Compound & Case & Theory & Total spin magnetic moment of the cell [μ_B] & Largest atomic spin magnetic moment [μ_B] \\
\hline
ilmenite-type MgMnO3 & Au_Mg, 1 in 8 & GGA-PBEsol & 0.999 & 2.658 \\